Ge3C (C2/m, monoclinic), +2% biaxial strain in the (010) plane, other dimensions held | SevenNet-0 (machine-learned potential) | energy relative to the unstrained structure: 4.506 meV/atom | half-trace of the in-plane stress tensor (compression negative): 1.951 GPa
ZrTiSn2 (Pmn21), -2.25% biaxial strain in the (010) plane | DFT-PBEsol | energy relative to the unstrained structure: 7.627 meV/atom | half-trace of the in-plane stress tensor (compression negative): -2.495 GPa
Hf5NbN6 (P-3m1), +1% biaxial strain in the (0001) plane | PET-OMAD-S (machine-learned potential) | energy relative to the unstrained structure: 2.940 meV/atom | half-trace of the in-plane stress tensor (compression negative): 4.138 GPa
rock-salt CaO (Fm-3m), +1% biaxial strain in the (001) plane | r²SCAN+D3(BJ)-ATM | energy relative to the unstrained structure: 2.219 meV/atom | half-trace of the in-plane stress tensor (compression negative): 2.534 GPa